CaCdAg4 (space group #216) was studied in GGA-PBEsol (remark: without LO-TO splitting), where its highest phonon wavenumber at q = 0 (without LO–TO splitting) equals 239 cm-1.
Within r²SCAN, PdNi2AgSn2 (space group #65) (ε_biax = +1.6% in the (100) plane) (remark: without LO-TO splitting) is found to have a highest phonon wavenumber at q = 0 (without LO–TO splitting) of 230 cm-1.
Within HSE06+D3(BJ), Ca3Sb2S4Te2 (space group #166) (ε_biax = +0.75% in the (0001) plane) (remark: without LO-TO splitting) is found to have a highest phonon wavenumber at q = 0 (without LO–TO splitting) of 327 cm-1.
Within HISS, TiMnCoSn (space group #216) (ε_biax = -1.5% in the (001) plane) (remark: without LO-TO splitting) is found to have a highest phonon wavenumber at q = 0 (without LO–TO splitting) of 319 cm-1.